DFT results

Crystal	Symmetry	Functional	Spin-splitting energy ΔE (VB) [meV]	Valence-band spin-splitting coefficient α [eV Å]	CB spin splitting [meV]	Linear spin-splitting coefficient of the conduction band [eV Å]
CsICl2	R-3m	r²SCAN with spin–orbit coupling	0.00	0.00	0.00	0.00
As2 H1 O6 P1	P21/c, #14	r²SCAN with spin–orbit coupling	0.00	0.00	0.00	0.00